DFT results

At the r2SCAN level, an O atom (bonded to 3 In and 1 Zn; 2.88 Å from the defect) at interstitial H (charge +1; as a hydroxyl; nearest metals In at 2.5 Å, In at 2.5 Å, In at 2.6 Å, In at 3.1 Å and Ga at 3.3 Å) in a-In–Ga–Zn–O with cation ratio In:Ga:Zn = 3:2:1 (remark: not checked against measurements; a learned potential made the glass; without the cell's charged background, about 0.2 eV higher per unit of positive charge; with the core hole its sign may differ) shows an initial-state O 1s binding-energy shift (relative to its element's mean in the defect-free film) of 0.33 eV and an initial-state O 1s binding-energy shift (relative to the same atom without the defect) of 0.07 eV. According to r2SCAN, an O atom (bonded to 3 In and 1 Ga; 2.29 Å from the defect) at an O vacancy with one H 2.8 Å away (charge -1; as H on metal; the missing O was bonded to 2 In and 2 Ga; the metals nearest to the vacant site are In at 1.8 Å, Ga at 1.9 Å, In at 2.2 Å, Ga at 2.5 Å and Ga at 3.6 Å) in amorphous In-Ga-O with In:Ga = 2:1 (remark: not checked against measurements; a learned potential made the glass; metals trap two of the electrons, and in HSE06 such forms are almost never as stable as charge +1; includes a lasting rearrangement of the glass; without the cell's charged background, about 0.2 eV higher per unit of positive charge; with the core hole its sign may differ) has an initial-state O 1s binding-energy shift (relative to its element's mean in the defect-free film) of 0.38 eV and an initial-state O 1s binding-energy shift (relative to the same atom without the defect) of 0.21 eV. At the r2SCAN level, an O atom (bonded to 2 In and 1 Ga; 3.96 Å from the defect) at an O vacancy with one H 3.4 Å away (charge -1; as H on metal; the missing O was bonded to 3 In and 1 Ga; the metals nearest to the vacant site are In at 1.5 Å, In at 2.0 Å, Ga at 2.2 Å, In at 3.3 Å and Ga at 3.6 Å) in amorphous In-Ga-O with In:Ga = 1:1 (remark: not checked against measurements; a learned potential made the glass; metals trap two of the electrons, and in HSE06 such forms are almost never as stable as charge +1; without the cell's charged background, about 0.2 eV higher per unit of positive charge; with the core hole its sign may differ) shows an initial-state O 1s binding-energy shift (relative to its element's mean in the defect-free film) of -0.15 eV and an initial-state O 1s binding-energy shift (relative to the same atom without the defect) of -0.25 eV. At the r2SCAN level, an O atom (bonded to 2 In and 1 Ga; 3.75 Å from the defect) at interstitial H (charge -1; as a hydroxyl; nearest metals In at 2.5 Å, In at 2.6 Å, In at 2.8 Å, In at 3.0 Å and In at 3.3 Å) in amorphous In-Ga-O with In:Ga = 3:1 (remark: not checked against measurements; a learned potential made the glass; it may ionize in a larger cell; metals trap two of the electrons, and in HSE06 such forms are almost never as stable as charge +1; without the cell's charged background, about 0.2 eV higher per unit of positive charge; with the core hole its sign may differ) shows an initial-state O 1s binding-energy shift (relative to its element's mean in the defect-free film) of 0.02 eV and an initial-state O 1s binding-energy shift (relative to the same atom without the defect) of -0.02 eV. At the r2SCAN level, an O atom (bonded to 2 In and 2 Zn; 3.82 Å from the defect) at an O vacancy (charge +2; the missing O was bonded to 1 In and 3 Zn; nearest metals Zn at 2.3 Å, In at 2.3 Å, Zn at 2.6 Å, Zn at 2.7 Å and Zn at 2.7 Å) in amorphous In-Zn-O with In:Zn = 1:3 (remark: not checked against measurements; a learned potential made the glass; without the cell's charged background, about 0.2 eV higher per unit of positive charge; with the core hole its sign may differ) shows an initial-state O 1s binding-energy shift (relative to its element's mean in the defect-free film) of -0.13 eV and an initial-state O 1s binding-energy shift (relative to the same atom without the defect) of 0.09 eV. At the r2SCAN level, an O atom (bonded to 3 In and 1 Zn; 3.57 Å from the defect) at an O vacancy holding one H (charge +1; as H on metal; the missing O was bonded to 3 In and 1 Ga; nearest metals Ga at 1.7 Å, In at 2.4 Å, In at 2.4 Å, In at 2.8 Å and Zn at 3.5 Å) in a-In–Ga–Zn–O with cation ratio In:Ga:Zn = 5:1:6 (remark: not checked against measurements; a learned potential made the glass; without the cell's charged background, about 0.2 eV higher per unit of positive charge; with the core hole its sign may differ) shows an initial-state O 1s binding-energy shift (relative to its element's mean in the defect-free film) of 0.33 eV and an initial-state O 1s binding-energy shift (relative to the same atom without the defect) of 0.03 eV. At the r2SCAN level, an O atom (bonded to 4 In; 3.57 Å from the defect) at interstitial H (charge -1; as a hydroxyl; nearest metals Zn at 2.4 Å, In at 2.6 Å, In at 2.9 Å, In at 3.0 Å and In at 3.0 Å) in amorphous In-Zn oxide (In:Zn = 5:1) (remark: not checked against measurements; a learned potential made the glass; the structure isn't a minimum in HSE06; it may ionize in a larger cell; metals trap two of the electrons, and in HSE06 such forms are almost never as stable as charge +1; includes a lasting rearrangement of the glass; without the cell's charged background, about 0.2 eV higher per unit of positive charge; with the core hole its sign may differ) shows an initial-state O 1s binding-energy shift (relative to its element's mean in the defect-free film) of 0.01 eV and an initial-state O 1s binding-energy shift (relative to the same atom without the defect) of -0.02 eV. According to r2SCAN, an O atom (bonded to 3 Ga; 2.74 Å from the defect) at an O vacancy holding two H (charge 0; as two H on metals; the missing O was bonded to 3 Ga; nearest metals Ga at 1.8 Å, Ga at 2.1 Å, Ga at 2.2 Å, Ga at 3.1 Å and Zn at 3.4 Å) in amorphous Ga-Zn oxide (Ga:Zn = 5:1) (remark: not checked against measurements; a learned potential made the glass; with the core hole its sign may differ) has an initial-state O 1s binding-energy shift (relative to its element's mean in the defect-free film) of -0.16 eV and an initial-state O 1s binding-energy shift (relative to the same atom without the defect) of 0.01 eV. According to r2SCAN, an O atom (bonded to 3 Ga; 3.07 Å from the defect) at an O vacancy holding one H (charge -1; as H on metal; the missing O was bonded to 1 In and 2 Ga; nearest metals In at 1.8 Å, Ga at 2.0 Å, Ga at 2.2 Å, Ga at 3.3 Å and Ga at 3.5 Å) in amorphous In-Ga-O with In:Ga = 1:5 (remark: not checked against measurements; a learned potential made the glass; metals trap two of the electrons, and in HSE06 such forms are almost never as stable as charge +1; without the cell's charged background, about 0.2 eV higher per unit of positive charge; with the core hole its sign may differ) has an initial-state O 1s binding-energy shift (relative to its element's mean in the defect-free film) of 0.49 eV and an initial-state O 1s binding-energy shift (relative to the same atom without the defect) of 0.16 eV. At the r2SCAN level, an O vacancy holding one H (charge +1) in low-density amorphous structure of InGaZnO4 at 4.75 grams per cubic centimetre (remark: not checked against measurements; a learned potential made the glass; without the cell's charged background, about 0.2 eV higher per unit of positive charge; with the core hole its sign may differ; some sites include a lasting rearrangement of the glass) shows an initial-state O 1s binding-energy shift (averaged over the O within 4 Å of the defect, relative to the same atoms without it, mean over 24 sites) of 0.17 eV, an initial-state O 1s binding-energy shift (averaged over the O within 4 Å of the defect, relative to the same atoms without it, lowest of 24 sites) of -0.10 eV and an initial-state O 1s binding-energy shift (averaged over the O within 4 Å of the defect, relative to the same atoms without it, highest of 24 sites) of 0.38 eV. According to r2SCAN, an O atom (bonded to 3 In; to 4 In without the defect; 3.61 Å from the defect) at an O vacancy holding one H (charge +1; as H on metal; the missing O was bonded to 3 In; nearest metals In at 2.1 Å, In at 2.2 Å, In at 2.3 Å, In at 3.1 Å and In at 3.2 Å) in In2O3 with an amorphous structure (remark: not checked against measurements; a learned potential made the glass; without the cell's charged background, about 0.2 eV higher per unit of positive charge; with the core hole its sign may differ) has an initial-state O 1s binding-energy shift (relative to its element's mean in the defect-free film) of -0.27 eV and an initial-state O 1s binding-energy shift (relative to the same atom without the defect) of -0.40 eV. At the r2SCAN level, an O atom (bonded to 1 Ga and 3 Zn; 3.72 Å from the defect) at interstitial H (charge +1; as a hydroxyl; nearest metals Ga at 2.4 Å, Ga at 2.4 Å, Ga at 2.6 Å, Ga at 2.9 Å and Ga at 2.9 Å) in amorphous Ga-Zn-O with Ga:Zn = 2:1 (remark: not checked against measurements; a learned potential made the glass; includes a lasting rearrangement of the glass; without the cell's charged background, about 0.2 eV higher per unit of positive charge; with the core hole its sign may differ) shows an initial-state O 1s binding-energy shift (relative to its element's mean in the defect-free film) of 0.66 eV and an initial-state O 1s binding-energy shift (relative to the same atom without the defect) of 0.25 eV. At the r2SCAN level, an O atom (bonded to 2 Ga and 1 Zn; 2.64 Å from the defect) at interstitial H (charge +1; as a hydroxyl; nearest metals Zn at 2.4 Å, Ga at 2.4 Å, Zn at 2.4 Å, Ga at 2.6 Å and Zn at 3.0 Å) in amorphous Ga-Zn-O with Ga:Zn = 1:1 (remark: not checked against measurements; a learned potential made the glass; without the cell's charged background, about 0.2 eV higher per unit of positive charge; with the core hole its sign may differ) shows an initial-state O 1s binding-energy shift (relative to its element's mean in the defect-free film) of 0.23 eV and an initial-state O 1s binding-energy shift (relative to the same atom without the defect) of 0.14 eV. According to r2SCAN, an O atom (bonded to 2 In, 1 Ga and 1 Zn; 3.85 Å from the defect) at an O vacancy holding one H (charge -1; as H on metal; the missing O was bonded to 2 In and 1 Ga; nearest metals In at 1.8 Å, In at 1.8 Å, Ga at 2.1 Å, In at 3.1 Å and Ga at 3.2 Å) in a-In–Ga–Zn–O with cation ratio In:Ga:Zn = 4:2:3 (remark: not checked against measurements; a learned potential made the glass; it may ionize in a larger cell; metals trap two of the electrons, and in HSE06 such forms are almost never as stable as charge +1; without the cell's charged background, about 0.2 eV higher per unit of positive charge; with the core hole its sign may differ) has an initial-state O 1s binding-energy shift (relative to its element's mean in the defect-free film) of -0.15 eV and an initial-state O 1s binding-energy shift (relative to the same atom without the defect) of -0.08 eV. At the r2SCAN level, an O atom (bonded to 2 In and 2 Zn; 3.20 Å from the defect) at interstitial H (charge -1; as a hydroxyl; nearest metals Zn at 2.6 Å, Zn at 2.6 Å, In at 2.6 Å, In at 2.6 Å and Ga at 2.7 Å) in a-In–Ga–Zn–O with cation ratio In:Ga:Zn = 5:1:3 (remark: not checked against measurements; a learned potential made the glass; metals trap two of the electrons, and in HSE06 such forms are almost never as stable as charge +1; includes a lasting rearrangement of the glass; without the cell's charged background, about 0.2 eV higher per unit of positive charge; with the core hole its sign may differ) shows an initial-state O 1s binding-energy shift (relative to its element's mean in the defect-free film) of 0.30 eV and an initial-state O 1s binding-energy shift (relative to the same atom without the defect) of -0.32 eV. According to r2SCAN, an O atom (bonded to 3 In; 3.13 Å from the defect) at an O vacancy (charge +2; the missing O was bonded to 2 In and 2 Zn; nearest metals Zn at 2.2 Å, Zn at 2.7 Å, In at 2.8 Å, In at 3.0 Å and Zn at 3.1 Å) in amorphous In-Zn-O with In:Zn = 1:2 (remark: not checked against measurements; a learned potential made the glass; without the cell's charged background, about 0.2 eV higher per unit of positive charge; with the core hole its sign may differ) has an initial-state O 1s binding-energy shift (relative to its element's mean in the defect-free film) of -0.20 eV and an initial-state O 1s binding-energy shift (relative to the same atom without the defect) of -0.05 eV. At the r2SCAN level, an O atom (bonded to 2 In and 2 Zn; 3.22 Å from the defect) (the lower in shift of 2 such) at an O vacancy holding two H (charge 0; as two H on metals; the missing O was bonded to 2 In and 1 Zn; nearest metals Zn at 2.0 Å, In at 2.1 Å, Zn at 2.9 Å, In at 3.1 Å and Zn at 3.4 Å) in a-In–Ga–Zn–O with cation ratio In:Ga:Zn = 2:1:2 (remark: not checked against measurements; a learned potential made the glass; includes a lasting rearrangement of the glass; with the core hole its sign may differ) shows an initial-state O 1s binding-energy shift (relative to its element's mean in the defect-free film) of -0.15 eV and an initial-state O 1s binding-energy shift (relative to the same atom without the defect) of 0.15 eV. According to r2SCAN, an O atom (bonded to 3 In and 1 Ga; 3.56 Å from the defect) at an O vacancy (charge 0; the missing O was bonded to 2 Ga and 1 Zn; nearest metals Ga at 1.5 Å, Zn at 1.8 Å, In at 2.5 Å, Ga at 3.0 Å and Zn at 3.2 Å) in a-In–Ga–Zn–O with cation ratio In:Ga:Zn = 2:3:1 (remark: not checked against measurements; a learned potential made the glass; with the core hole its sign may differ) has an initial-state O 1s binding-energy shift (relative to its element's mean in the defect-free film) of 0.11 eV and an initial-state O 1s binding-energy shift (relative to the same atom without the defect) of -0.01 eV. At the r2SCAN level, an O atom (of a hydroxyl; neighbours Zn at 1.94 Å (which has 4 O), In at 2.02 Å (4 O); H at 1.025 Å; 1.02 Å from the defect) at an O vacancy holding two H (charge +2; as one H on metal and a hydroxyl; the missing O was bonded to 2 In and 2 Zn; nearest metals Zn at 1.9 Å, Zn at 1.9 Å, In at 2.6 Å, In at 2.9 Å and Zn at 3.3 Å) in amorphous In-Zn-O with In:Zn = 1:5 (remark: not checked against measurements; a learned potential made the glass; without the cell's charged background, about 0.2 eV higher per unit of positive charge; with the core hole its sign may differ) shows an initial-state O 1s binding-energy shift (relative to its element's mean in the defect-free film) of 0.21 eV and an initial-state O 1s binding-energy shift (relative to the same atom without the defect) of 0.19 eV. According to r2SCAN, an O atom (bonded to 2 In and 2 Zn; 2.80 Å from the defect) at an O vacancy (charge 0; the missing O was bonded to 2 In, 1 Ga and 1 Zn; nearest metals In at 2.3 Å, In at 2.4 Å, Zn at 2.5 Å, Ga at 3.0 Å and Zn at 3.2 Å) in a-In–Ga–Zn–O with cation ratio In:Ga:Zn = 2:1:3 (remark: not checked against measurements; a learned potential made the glass; with the core hole its sign may differ) has an initial-state O 1s binding-energy shift (relative to its element's mean in the defect-free film) of 0.49 eV and an initial-state O 1s binding-energy shift (relative to the same atom without the defect) of 0.34 eV. According to r2SCAN, an O atom (bonded to 3 In and 1 Ga; 3.72 Å from the defect) at interstitial H (charge -1; as a hydroxyl; nearest metals In at 2.6 Å, In at 2.7 Å, In at 2.8 Å, Zn at 3.2 Å and In at 3.2 Å) in a-In–Ga–Zn–O with cation ratio In:Ga:Zn = 4:1:1 (remark: not checked against measurements; a learned potential made the glass; it may ionize in a larger cell; metals trap two of the electrons, and in HSE06 such forms are almost never as stable as charge +1; without the cell's charged background, about 0.2 eV higher per unit of positive charge; with the core hole its sign may differ) has an initial-state O 1s binding-energy shift (relative to its element's mean in the defect-free film) of 0.58 eV and an initial-state O 1s binding-energy shift (relative to the same atom without the defect) of 0.12 eV. According to r2SCAN, an O atom (bonded to 1 Ga and 3 Zn; 3.35 Å from the defect) at an O vacancy (charge 0; the missing O was bonded to 2 Ga and 2 Zn; nearest metals Ga at 1.5 Å, Zn at 1.6 Å, Zn at 2.3 Å, Ga at 2.7 Å and Ga at 3.5 Å) in a-In–Ga–Zn–O with cation ratio In:Ga:Zn = 1:3:6 (remark: not checked against measurements; a learned potential made the glass; with the core hole its sign may differ) has an initial-state O 1s binding-energy shift (relative to its element's mean in the defect-free film) of -0.03 eV and an initial-state O 1s binding-energy shift (relative to the same atom without the defect) of 0.01 eV. At the r2SCAN level, an O atom (bonded to 4 In; 3.58 Å from the defect) at an O vacancy with one H 2.5 Å away (charge -1; as H on metal; the missing O was bonded to 4 In; the metals nearest to the vacant site are In at 1.6 Å, In at 1.9 Å, In at 2.4 Å, In at 2.6 Å and Zn at 3.6 Å) in amorphous In-Zn-O with In:Zn = 2:1 (remark: not checked against measurements; a learned potential made the glass; it may ionize in a larger cell; metals trap two of the electrons, and in HSE06 such forms are almost never as stable as charge +1; without the cell's charged background, about 0.2 eV higher per unit of positive charge; with the core hole its sign may differ) shows an initial-state O 1s binding-energy shift (relative to its element's mean in the defect-free film) of 0.41 eV and an initial-state O 1s binding-energy shift (relative to the same atom without the defect) of 0.11 eV. At the r2SCAN level, an O atom (bonded to 2 Ga and 2 Zn; 3.57 Å from the defect) at an O vacancy (charge +2; the missing O was bonded to 2 Ga and 1 Zn; nearest metals Ga at 1.8 Å, Zn at 1.9 Å, Ga at 2.7 Å, Ga at 2.7 Å and Ga at 3.4 Å) in a-In–Ga–Zn–O with cation ratio In:Ga:Zn = 2:1:1 (remark: not checked against measurements; a learned potential made the glass; without the cell's charged background, about 0.2 eV higher per unit of positive charge; with the core hole its sign may differ) shows an initial-state O 1s binding-energy shift (relative to its element's mean in the defect-free film) of 0.17 eV and an initial-state O 1s binding-energy shift (relative to the same atom without the defect) of -0.32 eV.